Simulation summary

At the ωB97X-D3(BJ) level, TS(Co(CH$_2$CHCH$_2$)(CO)$_3$ + SiHCl$_3$ → Co(SiCl$_3$)(CO)$_3$ + CH$_3$CHCH$_2$, gas-phase silylation) (singlet pathway) shows a d(Co–C) of the breaking bond of 2.11 Å, a bond order (Mayer) of the Co–C bond undergoing cleavage of 0.80, a d(H–Si) of the breaking bond of 2.50 Å, a bond order (Mayer) of the H–Si bond undergoing cleavage of 0.05, a bond-forming Co···Si distance of 2.22 Å and a Mayer bond order (MBO) of the Co–Si bond being formed of 0.87.
At the PBEsol ΔSCF on r²SCAN+rVV10 geometries level, a C atom (bonded to 3 H and C) of intact adsorbed acetic acid on hydroxylated monoclinic HfO2(001), with 7.6 bridging OH per nm² (coverage 0.95 per nm²) (remark: not checked against measurements; at best metastable, as a reacted form is lower) shows a C 1s core-level shift (CLS) from the line of C with bonds to 3 H and to C in gas-phase AcOH of -0.48 eV.
According to r²SCAN, an O atom (bonded to 3 Ga; 3.59 Å from the defect) at interstitial H (charge +1; as a hydroxyl; nearest metals Ga at 2.3 Å, Ga at 2.3 Å, Ga at 2.5 Å, Ga at 3.3 Å and Ga at 3.3 Å) in amorphous gallium zinc oxide with an atomic Ga:Zn ratio of 5:1 (remark: such values missed their lab check; a learned potential made the glass) has a C_Q(¹⁷O) of 5.39 MHz and a quadrupole asymmetry parameter η of 0.41.
According to HSE06-D3(BJ)//r²SCAN+rVV10 with a CCSD(T) cluster correction, the etch step (*N)2(*NH)Ti(NH2) + HF(g) → (*N)2(*NH)TiF + NH3(g) (HF replacing NH2; Ti in place of the reacting Si atom) on β-Si$_3$N$_4$(0001) with surface group densities of 6.0 nm⁻² for NH$_2$ and 6.0 nm⁻² for NH (simulation cell of 1.50 nm²) (remark: r2SCAN+rVV10 missed its lab check on barriers; a higher saddle may lie on the way; the saddle covers only a later part of the step; the saddle covers only part of the step) has an energy barrier for the back reaction from the adsorbed product complex of 0.21 eV.
At the GGA-PBEsol level, V migration by the interstitial mechanism in rutile SnO2 (P42/mnm) (path: the lowest for long-range travel along one line, charge +3) (remark: the supercell may bias an open shell's anisotropy; not checked against measurements) shows a slope of migration energy vs. tensile biaxial strain in the (001) plane of -59 meV/% and a strain coefficient of the migration energy under uniaxial tension along [100] of -11 meV/%.
According to rev-vdW-DF2, an ordered monolayer of the carboxylic acid C13H26O2 (R-COOH → RCOO* + H*, R = dodecyl, H* on a surface anion) on bare (110)-oriented RuO$_2$ surface (molecular coverage 2.55 nm⁻², 1 per periodic cell) (remark: not checked against measurements; r2SCAN+rVV10's magnetism here may be an artefact) has a bare-substrate work function of 5.69 eV.
At the HSE06 on r²SCAN geometries level, a Ga atom (bonded to 5 O at 1.89 to 2.06 Å) in amorphous In-Ga-Zn oxide (In:Ga:Zn = 1:4:1) (defect-free, quenched sample 3) (remark: such values missed their lab check; a learned potential made the glass; the sign means little, as η is near 1) shows a NQCC C_Q for Ga-71 of -13.2 MHz.
At the HSE level, H interstitial in amorphous In-Zn-O (In:Zn = 1:5) (mean across sites) (remark: a learned potential made the glass; not checked against measurements; some of its traps are shallow in r2SCAN, and may ionise in a larger cell) shows an energy of a hydroxyl group with two neighbouring trapped electrons, referenced to the hydride (net charge -1) of -0.16 eV.